Al4SiO8 (C2/m, no. 12), antisite Al on the Si sublattice, under the most favorable growth conditions for the defect; r2SCAN with HSE06 band edges (remark: further charges may be stable); formation energy with Fermi level at valence band top (charge +1): 1.63 eV; formation energy with Fermi level at valence band top (charge 0): 0.64 eV
In2Ge2O7 (Fd-3m), interstitial O, in the growth that favours it most; r2SCAN with HSE06 band edges (remark: further charges may be stable); formation energy with Fermi level at valence band top (charge +2): 1.05 eV
scheelite-type CaSeO4, Mg-on-Ca substitution, in equilibrium with the host's decomposition products; r2SCAN with HSE06 band edges (remark: further charges may be stable); formation energy with Fermi level at valence band top (charge +1): 0.20 eV
Li3BN2 (P21/c), Co on Li's site, site 4e at 0.24 0.21 0.31, in the growth that favours it most; r2SCAN with HSE06 band edges; formation energy with Fermi level at valence band top (charge +1): -0.25 eV
Sr2ZnPdO5 (Cmc21, no. 36), Co-on-Zn substitution, in equilibrium with the host's decomposition products; r2SCAN with HSE06 band edges (remark: further charges may be stable); formation energy with Fermi level at valence band top (charge +3): -1.10 eV; formation energy with Fermi level at valence band top (charge +2): -0.80 eV
β-Li3TaO4, W-on-Ta substitution, under the most favorable growth conditions for the defect; r2SCAN with HSE06 band edges; formation energy with Fermi level at valence band top (charge +1): -3.57 eV; formation energy with Fermi level at valence band top (charge 0): 0.90 eV; formation energy with Fermi level at valence band top (charge -1): 5.79 eV; formation energy with Fermi level at valence band top (charge -2): 11.03 eV; formation energy with Fermi level at valence band top (charge -3): 16.61 eV
double perovskite Ba2TmNbO6, Ti-on-Nb substitution, under the most favorable growth conditions for the defect; r2SCAN with HSE06 band edges; formation energy with Fermi level at valence band top (charge 0): 0.93 eV; formation energy with Fermi level at valence band top (charge -1): 1.86 eV
Cd2ZnO3 (Imm2), O vacancy, site 2b at 0 0.5 0.72, in the growth that favours it most; r2SCAN with HSE06 band edges (remark: further charges may be stable); formation energy with Fermi level at valence band top (charge +1): -0.85 eV; formation energy with Fermi level at valence band top (charge 0): 0.40 eV
PbTi2O6 (C2/m), Cl on O's site, site 4i at 0.35 0 0.89, in equilibrium with the phases into which the crystal would decompose; r2SCAN with HSE06 band edges (remark: further charges may be stable); formation energy with Fermi level at valence band top (charge +1): -0.26 eV
Ba2InO3F (P4/nmm, no. 129), Mg-on-In substitution, under the most favorable growth conditions for the defect; r2SCAN with HSE06 band edges (remark: further charges may be stable); formation energy with Fermi level at valence band top (charge 0): 0.82 eV
Ba2Ga6O11 (Pnnm, no. 58), Ba interstitial, under the most favorable growth conditions for the defect; r2SCAN with HSE06 band edges (remark: further charges may be stable); formation energy with Fermi level at valence band top (charge +2): -3.32 eV
double perovskite Ba2InSbO6, W-on-Sb substitution, under the most favorable growth conditions for the defect; r2SCAN with HSE06 band edges (remark: further charges may be stable; Its formation energy is below zero at every Fermi level, so either the crystal takes up this defect in bulk, or a competing phase that would limit it isn't listed); formation energy with Fermi level at valence band top (charge +1): -3.13 eV; formation energy with Fermi level at valence band top (charge 0): -0.52 eV
Ag2CO3 (P21/m, no. 11), Ag interstitial, in equilibrium with the host's decomposition products; r2SCAN with HSE06 band edges (remark: further charges may be stable); formation energy with Fermi level at valence band top (charge +1): 0.80 eV
SnNb2O6 (C2/c, no. 15), Ti-on-Nb substitution, under the most favorable growth conditions for the defect; r2SCAN with HSE06 band edges (remark: further charges may be stable); formation energy with Fermi level at valence band top (charge -1): 1.80 eV
KPO3 (P21/c, no. 14), K interstitial, under the most favorable growth conditions for the defect; r2SCAN with HSE06 band edges (remark: further charges may be stable); formation energy with Fermi level at valence band top (charge +1): -2.69 eV
Bi2Pt2O7 (Fd-3m), Sn on Bi's site, in equilibrium with the phases into which the crystal would decompose; r2SCAN with HSE06 band edges (remark: further charges may be stable); formation energy with Fermi level at valence band top (charge +1): -0.19 eV
tetragonal BaTiO3 (P4mm, no. 99), Ti interstitial, under the most favorable growth conditions for the defect; r2SCAN with HSE06 band edges (remark: further charges may be stable; By its imaginary polar vibration the perfect crystal would distort at 0 K, and these numbers are for the undistorted form); formation energy with Fermi level at valence band top (charge +4): -8.40 eV; formation energy with Fermi level at valence band top (charge +3): -5.92 eV
SrSnV2O8 (C2/c, no. 15), Mo-on-vanadium substitution, under the most favorable growth conditions for the defect; r2SCAN with HSE06 band edges; formation energy with Fermi level at valence band top (charge +1): -2.19 eV; formation energy with Fermi level at valence band top (charge 0): 1.90 eV; formation energy with Fermi level at valence band top (charge -1): 6.36 eV
Mg3HgO4 (Cmmm, no. 65), Gd-on-Hg substitution, in equilibrium with the host's decomposition products; r2SCAN with HSE06 band edges (remark: further charges may be stable); formation energy with Fermi level at valence band top (charge +1): -0.89 eV; formation energy with Fermi level at valence band top (charge 0): 1.25 eV
RbYO2 (R-3m, no. 166), C-on-O substitution, under the most favorable growth conditions for the defect; r2SCAN with HSE06 band edges (remark: further charges may be stable); formation energy with Fermi level at valence band top (charge +3): -1.12 eV
2H-WSe2 (P63/mmc), interstitial B, in the growth that favours it most; r2SCAN+rVV10 with HSE06 band edges (remark: further charges may be stable); formation energy with Fermi level at valence band top (charge +2): 3.46 eV; formation energy with Fermi level at valence band top (charge +1): 2.58 eV; formation energy with Fermi level at valence band top (charge 0): 3.16 eV; formation energy with Fermi level at valence band top (charge -1): 3.96 eV
CsNaTiO3 (Cmcm, no. 63), Nb-on-Ti substitution, under the most favorable growth conditions for the defect; r2SCAN with HSE06 band edges (remark: further charges may be stable); formation energy with Fermi level at valence band top (charge +1): -3.30 eV; formation energy with Fermi level at valence band top (charge 0): 0.92 eV
monoclinic AlNbO4 (C2/m, no. 12), W-on-Nb substitution, under the most favorable growth conditions for the defect; r2SCAN with HSE06 band edges (remark: further charges may be stable); formation energy with Fermi level at valence band top (charge +1): -3.38 eV; formation energy with Fermi level at valence band top (charge 0): 0.82 eV
NbO2 (P21/c, no. 14), Cl-on-O substitution, 4e site at (0.4, 0.2, 0.61), most favorable growth conditions for the defect; r2SCAN with HSE06 band edges; formation energy with Fermi level at valence band top (charge +1): 1.13 eV